Task: estimate the DFT (r2SCAN) result for ScCoGa3 (space group Pm-3m).
Answer: compression modulus 107 GPa

Q: What does vdW-DF-cx give for Mo4Nb3Ti2 (space group P-3m1)?
A: The density is 8.70 g cm⁻³, the energy relative to competing phases is 15 meV/atom and the DOS at the Fermi level is 1.12 per eV per atom.

Q: What does strained cells' levels (r²SCAN, without spin-orbit coupling) give for double perovskite InBa2SbO6?
A: The DP constant for holes is 2.3 eV.

Task: estimate the r²SCAN+DMFT at 600 K with a fixed double counting result for MnFe4 (space group Fmmm).
Answer: T_vis of a 10 nm metal film from DMFT 17 %, PM-phase bandgap Eg in the DMFT calculation of optical spectra 0.0 eV, DMFT optical spectral weight below 0.5 eV relative to band theory 58 %, absorption coefficient at a wavelength of 5000 nm from dynamical mean-field theory 37.4 per μm, DMFT reflectance at 5000 nm 88 % and DMFT solar absorptance of a flat surface 29.1 %